Calculated properties

amorphous In-Ga-Zn oxide (In:Ga:Zn = 1:3:6), O atom (bonded to 1 Ga and 3 Zn; to 1 Ga and 2 Zn without the defect; 3.56 Å from the defect) at an O vacancy holding two H (charge 0; as two H on metals; the missing O was bonded to 1 Ga and 3 Zn; nearest metals Zn at 2.0 Å, Zn at 2.1 Å, Ga at 2.6 Å, Zn at 2.8 Å and Zn at 3.3 Å) by LAK on r2SCAN geometries (remark: such values missed their lab check; a learned potential made the glass) => NQCC C_Q for ¹⁷O 3.24 MHz
Ti(0001) with 0.8 Cl per nm² on its terrace, etch step *TiCl + *Cl → TiCl2(g) (the Ti is an adatom, and takes Cl from the terrace), 1.19 nm² cell by r2SCAN+rVV10 (remark: not checked against measurements; r2SCAN+rVV10's magnetism here may be an artefact; the saddle may be that of another motion) => Ea 0.23 eV, activation energy of the reverse reaction, measured from the adsorbed products 0.10 eV
gaseous PCl4, name: phosphorus tetrachloride by ωB97M-V//ωB97X-D3(BJ) => Cl 3p character of the added electron's orbital in the geometry-optimised anion 68 %, P 3s character of the added electron's orbital in the geometry-optimised anion 17 %, P 3p character of the added electron's orbital in the geometry-optimised anion 14 %, RMS radius of the excess-electron orbital in the relaxed anion 2.3 angstrom
amorphous phase of In-Ga-Zn-O with 3:1:1 cation stoichiometry, O atom (bonded to 1 In and 2 Ga; 2.18 Å from the defect) at interstitial H (charge +1; as a hydroxyl; nearest metals In at 2.4 Å, In at 2.5 Å, In at 2.6 Å, Ga at 3.1 Å and In at 3.1 Å) by r2SCAN meta-GGA (remark: not checked against measurements; a learned potential made the glass; without the cell's charged background, about 0.2 eV higher per unit of positive charge; with the core hole its sign may differ) => initial-state contribution to the O 1s binding energy shift from the average over O atoms in the defect-free film -0.06 eV, O 1s BE shift (initial state only, same atom, defective minus pristine) 0.12 eV
antipolar orthorhombic (Pbca) HfO2 with Al on 6.25% of the cation sites and compensating vacancies on 1.56% of the O sites, clamped to the polar phase's (111) plane at +3% biaxial strain, in its own lowest orientation, one quasi-random Hf30Al2O63 cell by r2SCAN meta-GGA (remark: not checked against measurements) => excess energy over the monoclinic thin film 60.6 meV per formula unit
Co_3 cluster on a 1T-SnS2 monolayer, lowest form found, including any reaction with the surface by DFT (PBEsol) (remark: the same calculation in r2SCAN+rVV10 missed its lab check; an atom lies within the surface; it reacts with the surface, and a lower structure may well be missing; its magnetic state differs between methods) => energy gain per atom on clustering of isolated adatoms (positive if clustering is favourable) 0.48 eV, energy per atom relative to the bulk metal 0.24 eV, average binding energy per atom of the supported cluster, free-atom reference (positive = bound) 5.58 eV
reaction Rh(CH2CHCH2)2* + O* → Rh(CH2CHCH2)* + CH2CH(CH2)O* on the Rh(211) surface by harmonic transition-state theory on r2SCAN+rVV10//rev-vdW-DF2 (remark: the same calculation in rev-vdW-DF2 missed its lab check on barriers; the path may rise further; a much lower path may exist; only an estimate, as no saddle converged; the slab's lower magnetic state isn't used) => log10 of the forward rate constant in s⁻¹ at 200 °C, per site at unit coverages -14.5, log10 of the forward rate constant in s⁻¹ at 300 °C, per site at unit coverages -9.7, log10 of the forward rate constant in s⁻¹ at 400 °C, per site at unit coverages -6.3, log10 of the reverse rate constant in s⁻¹ at 300 °C, per site at unit coverages -1.4
the gas-phase ligand exchange Ru(Me-amd)2(CO)2 + AlH3 → RuH(Me-amd)(CO)2 + AlH2(Me-amd), Me-amd: N,N'-dimethylacetamidinate by r2SCAN-D4//ωB97X-D3(BJ) (ωB97X-V for some structures) (remark: not checked against measurements) => reaction enthalpy ΔHr (298 K) -137.4 kJ mol⁻¹
splitting of surface-bound cyclo[C(CC)CCHCHCHCH] into the adsorbed fragments cyclo[CCCHCHCHCH] and C2 on molybdenum (111) by optB88-vdW//rev-vdW-DF2 (remark: the same calculation in rev-vdW-DF2 missed its lab check) => activation energy (Ea) relative to the adsorbed reactant state 0.77 eV
low-density a-InGaZnO4 model with ρ = 4.75 g·cm⁻³, Ga atom (bonded to 4 O at 1.79 to 1.89 Å), defect-free, quenched sample 6 by LAK on r2SCAN geometries (remark: such values missed their lab check; a learned potential made the glass) => C_Q(⁷¹Ga) -25.2 MHz
amorphous phase of In-Ga-Zn-O with 1:1:2 cation stoichiometry, H atom (neighbours Zn at 1.67 Å (which has 3 O), In at 1.81 Å (4 O); nearest O at 2.27 and 2.60 Å) at an O vacancy holding two H (charge +1; as two H on metals; the missing O was bonded to 1 In and 3 Zn; nearest metals Zn at 1.8 Å, Zn at 2.1 Å, In at 2.1 Å, Zn at 2.6 Å and Zn at 3.5 Å) by HSE06 on r2SCAN geometries (remark: a learned potential made the glass; this form is never the stable one in HSE06) => local s spin magnetization inside the PAW sphere 0.095 electrons
amorphous SiO2 surface with a coverage of 4.1 OH/nm², etch step (*O)SiF3 + SF4(g) → *OSF3 + SiF4(g) (SF4 breaking the last Si-O back bond; once the site has reacted with 2 HF), at the Si that starts bonded to F at 1.56, F at 1.57, F at 1.57 and O at 1.60 Å, whose 1.60 Å bond breaks, 1.45 nm² cell by HSE06-D3(BJ)//r2SCAN+rVV10 with a ωB97M-V cluster correction (remark: not checked against measurements; a better way to the gas may need less; one patch of a glass that a learned potential made; one site of one small amorphous model; the surface is metastable, as it has a lower form) => energy required to desorb the volatile reaction product 0.41 eV
perovskite SrTiO3 with 1 In for Ti and 1 Ta for Ti in 4 formula units, lowest arrangement found, stress-free, space group P1, pseudocubic axes a ≤ b ≤ c, single domain at 0 K and fixed strain by r2SCAN+rVV10 with PBEsol's Born charges and ε∞ (remark: this method missed its lab check; the cell is polar, so this may be a frozen ferroelectric's response; omits the quantum motion that keeps real SrTiO3 non-polar) => effective dielectric constant along the c axis over a ±1 MV/cm field range 70.6, induced polarization at 1 MV/cm in the stiffer direction along the c axis 5.93 μC/cm2, stored energy density U for a 1 MV/cm field in the less polarizable sense of the c axis 2.82 J/cm³, induced dipole moment per unit volume at 1 MV/cm along +c or −c, whichever is dielectrically softer 6.40 μC/cm2, Wst at 1 MV/cm (field along the softer of ±c) 3.08 J/cm³
polar orthorhombic (Pca21) ZrO2 with Ge on 6.25% of the cation sites, (001) film at +1% biaxial strain, one quasi-random Zr30Ge2O64 cell by DFT (PBEsol) (remark: not checked against measurements) => cell parameter a 5.332 angstrom, cell parameter b 5.083 angstrom, cell parameter c 5.028 angstrom
C in Fd-3m, Na on C's site, charge +1, 2 unpaired electrons, no free-carrier scattering by PBEsol (partly with r2SCAN force constants) + T-matrix and Boltzmann transport (remark: the same calculation in r2SCAN missed its lab check on dopants that give free carriers; leaves out scattering by the defect's spin or reorientation; rough, as its spin state depends on the k-points; sensitive to a small gap between the defect's levels) => defect density required to reduce the lattice thermal conductivity by 10% at room temperature 1.4e+18 per cm³, defect density required to reduce the lattice thermal conductivity by 50% at room temperature 2.2e+19 per cm³
reaction SiCl2OC(CH3)(CHC(CH3)(O))* → acac* + SiCl2* on Ni/Si-terminated NiSi(010) (axes b < a < c), acac: acetylacetonate by harmonic transition-state theory on rev-vdW-DF2 (remark: this method missed its lab check on barriers; the barrier may be too low, as DFT didn't follow the whole path) => decadic logarithm of the forward rate coefficient in s⁻¹ at 200 °C 9.7, decadic logarithm of the forward rate coefficient in s⁻¹ at 300 °C 10.2, decadic logarithm of the forward rate coefficient in s⁻¹ at 400 °C 10.5, log10 of the reverse rate constant in s⁻¹ at 300 °C, per site at unit coverages 4.3
OH-terminated amorphous HfO2 (6.7 OH nm⁻²), reaction O-H* + SiH3Me → O-SiH2Me* + H2 (SiH3Me = methylsilane), 1.19 nm² cell, gas at 10 Pa by transition-state theory on ωB97M-V//r2SCAN+rVV10 (remark: r2SCAN+rVV10 missed its lab check on sticking probabilities; one patch of a glass that a learned potential made; other bonds change too) => Arrhenius activation energy for reaction from the adsorbed state (250 °C) 0.84 eV, log10 k_fwd (k_fwd in s⁻¹, adsorbed reactant) at 250 °C 3.0, common logarithm of the rate coefficient for the reverse process (per second) at 250 °C 1.0, log10 γ (γ = reaction probability per collision) at 250 °C -7.3
pair of neutral Cr and Sr atoms in vacuum, lowest electronic state found, relative to the separate atoms by scalar-relativistic r2SCAN (remark: not checked against measurements) => interaction potential at an internuclear distance of 0.25 Å 9488.4 eV, interaction potential at an internuclear distance of 0.3 Å 6275.6 eV, interaction potential at an internuclear distance of 0.35 Å 4245.2 eV, interaction potential at an internuclear distance of 0.4 Å 2911.7 eV, interaction potential at an internuclear distance of 0.45 Å 2075.5 eV, interaction potential at an internuclear distance of 0.5 Å 1527.6 eV
gaseous Ti(iPr)(OMe)3, name: isopropyltrimethoxotitanium by ωB97M-V//ωB97X-D3(BJ) => cation relaxation energy (E_relaxed − E_neutral geometry) -0.84 eV
gas-phase dissociative ionization e⁻ + HfCpBr2 → HfBr2 + Cp⁺ + 2 e⁻ by r2SCAN-D4//ωB97X-D3(BJ) (remark: not checked against measurements) => thermodynamic threshold (T = 0 K) 12.91 eV
fluorosilicate glass (SiOF) with 7% F (modelled as Si36F8O68), reaction Si-F + H2O → Si-OH + HF of one molecule with one Si-F bond, at one 1.58 Å bond picked as typical, with the attacked Si bonded to F at 1.58, O at 1.60, O at 1.62 and O at 1.62 Å, and the leaving F to 1 Si by r2SCAN+rVV10 (remark: not checked against measurements; the glass is a bond-switching model) => insertion energy of the intact molecule from the gas phase to a site beside the bond in the empty glass -0.45 eV
aqueous oxidation of the Ge-H bond of GeH(GeH3)2-H (a cluster model of germanium) by H2O2 with F⁻, 3 further explicit waters, etchant at 1 mol/L, its parts already together, one-step oxidation by ωB97M-V/SMD//B3LYP-D4 (remark: this method missed its lab check) => reactant-complex free energy at 25 °C, referenced to the free reactants 20.6 kJ mol⁻¹, ΔG(separated reactants → product complex) at 25 °C -333.3 kJ mol⁻¹
rupture of the Si–N linkage of Si(NHSiH3)3-NH2, a molecular model of silicon nitride, by HF together with H3PO4 in aqueous medium, 3 further explicit waters, etchant at 1 mol/L, its parts already together, associative path by ωB97M-V/SMD//B3LYP-D4 (remark: this method missed its lab check) => IM3 adduct electronic energy (vs. free reactants) -153.9 kJ mol⁻¹, electronic energy of TS4 (Si–O bond cleavage) relative to the separated reactants -102.1 kJ mol⁻¹, electronic energy ΔE of the fourth reaction intermediate (adduct) referenced to infinitely separated reactants -145.7 kJ mol⁻¹, electronic energy of the fifth transition state relative to the separated reactants (H transfer) -124.2 kJ/mol, ΔE_elec(separated reactants → adduct IM5) -129.8 kJ mol⁻¹, electronic energy of the sixth transition state relative to the separated reactants (Si-N breaks) -92.0 kJ/mol
Mo_5 cluster on the clean W-terminated WC(0001) surface, unreacted with the surface by r2SCAN+rVV10 (remark: this method missed its lab check) => energy of the heaped or upright form less the flat-lying form 1.24 eV
the gas-phase dissociative electron attachment e⁻ + CoOBr → CoO⁻ + Br by CCSD(T)//ωB97X-D3(BJ) (remark: not checked against measurements; a ground state's spin is unsure) => thermodynamic threshold (T = 0 K) 1.88 eV
amorphous-phase Ga2O3, Ga atom (bonded to 4 O; 3.95 Å from the defect) at an O vacancy (charge 0; the missing O was bonded to 3 Ga; nearest metals Ga at 1.3 Å, Ga at 1.7 Å, Ga at 2.4 Å, Ga at 3.3 Å and Ga at 3.7 Å) by r2SCAN meta-GGA (remark: not checked against measurements; a learned potential made the glass; with the core hole its sign may differ) => initial-state contribution to the Ga 1s binding energy shift from the average over Ga atoms in the defect-free film 0.20 eV, Ga 1s BE shift (initial state only, same atom, defective minus pristine) 0.25 eV
gas-phase reaction AlBr3(NHMe2) → AlBr3 + HNMe2 by a collision-limit estimate on PBE0-D3(BJ) (remark: not checked against measurements) => upper bound on log10(k∞/s⁻¹) at 200 °C -0.7, upper bound on log10(k∞/s⁻¹) at 300 °C 2.7, upper bound on log10(k∞/s⁻¹) at 400 °C 5.0
bare ruthenium(0001), inhibitor layer of chlorotrimethylsilane (bound by SiMe3Cl → SiC3H8Cl* + ½ H2), 1.57 nm² cell by RPBE//r2SCAN+rVV10 (remark: r2SCAN+rVV10 missed its lab check on layers' densities and losses; a denser layer of further products may form; a molecule has in effect broken; another form might fill its gaps) => reaction energy per newly adsorbed molecule as the surface density rises from 0.6 to 1.9 molecules/nm² 0.68 eV
gas-phase reaction MoO2Cl2 + H2O2 → MoO2(OOH)Cl + HCl by CCSD(T)//ωB97X-D3(BJ) (remark: the same calculation in ωB97M-V missed its lab check on activation energies; its basis overbinds saddles with such heavy atoms, so the barrier is probably too low) => enthalpy barrier at 298 K with respect to the free reactants on the singlet potential energy surface 37.6 kJ mol⁻¹
diamond cubic silicon, zinc–carbon complex (Zn(Si)–C(i)), charge -1, spin 1/2, about C2v symmetry, nucleus: Si with 4 Si at 2.34 to 2.36 Å, 5.2 Å from the atom with the most spin, mean of 4 alike by HSE06 hybrid DFT (remark: a lower, rearranged state exists; the isotropic part lacks core polarization) => smallest-magnitude principal value of the ²⁹Si hyperfine tensor -14.4 MHz, median-magnitude eigenvalue of A(²⁹Si) -14.7 MHz, largest-magnitude principal value of the ²⁹Si hyperfine tensor -18.7 MHz
gas-phase silylation Ir(CH2CHCHCH2)Cp + SiH4 → Ir(CH2CHCHCH2)(SiH3) + CpH by CCSD(T)//ωB97X-D3(BJ) (remark: not checked against measurements) => reaction enthalpy ΔHr (298 K) 208.7 kJ mol⁻¹
a rearranged form of amorphous Al2O3 with F, after replacing 1.8 O per nm² by 2 F each, 1.11 nm² cell by HSE06//r2SCAN+rVV10 (remark: a rebuilt layer, which a real surface needn't reach; one patch of a glass that a learned potential made) => HOMO level of the slab's upper half relative to vacuum -9.93 eV, E_CBM − E_vac for the slab's top half -3.42 eV